Simulation summary

| Formula | Symmetry | Theory | Remark | Magnetic moment [μB/atom] |
|---|---|---|---|---|
| CsTl4Br5 | R-3m | GGA-PBE | - | 0.0 |
| SbICl8 | Cm | optB86b-vdW | - | 0.0 |
| lead(II) selenate | P2₁/c, no. 14 | HSE06 hybrid DFT | - | 0.0 |
| Tl₂Cu₂PdO₄ | I4/mmm, no. 139 | r2SCAN+rVV10 | - | 0.0 |
| MgSnF₄ | C2, no. 5 | r2SCAN+rVV10 | - | 0.0 |
| LaMnPdSi₂ | I4̄m2, no. 119 | r2SCAN meta-GGA | - | 0.8 |
| LiCo₂S₂ | P4̄m2, no. 115 | r2SCAN meta-GGA | the magnetic order is undecided | 0.0 |
| NaMgPtSi | P6₃mc, no. 186 | r2SCAN meta-GGA | - | 0.0 |
| Na₂CoSe₂ | Ibam, no. 72 | r2SCAN meta-GGA | - | 0.0 |
| RbVO3 | Pbcm | r2SCAN meta-GGA | - | 0.0 |
| MnScF₆ | C2/m, no. 12 | r2SCAN+U | the magnetic order is undecided | 0.5 |
| Sr₂TaN₃ | C2/c, no. 15 | r2SCAN meta-GGA | - | 0.0 |
| Mg3Sn13 | Im-3m | GGA-PBE | - | 0.0 |
| Cr(OH)3 | P1 | r2SCAN+rVV10 | - | 0.0 |
| BaAg₂S₂ | P3̄m1, no. 164 | HSEsol | - | 0.0 |
| Ta₂As | P6₃/mmc, no. 194 | r2SCAN+rVV10 | - | 0.0 |
| K₂Pd₂Sn | Immm, no. 71 | r2SCAN meta-GGA | - | 0.0 |
| Cs5GdTeSe3 | Pmn21 | GGA-PBE | - | 0.7 |
| KLiFeO(PO₄) | P2₁, no. 4 | r2SCAN meta-GGA | - | 0.0 |
| L21 Ni₂TaGa | - | GGA-PBE | - | 0.0 |
| WBeB4 | P-6m2 | r2SCAN meta-GGA | - | 0.0 |
| BaCaI₃ | Cmc2₁, no. 36 | r2SCAN+rVV10 | - | 0.0 |
| CoSbO₄ | F222, no. 22 | r2SCAN+U | - | 0.0 |
| Th(SO4)2 | I4/m | r2SCAN+rVV10 | - | 0.0 |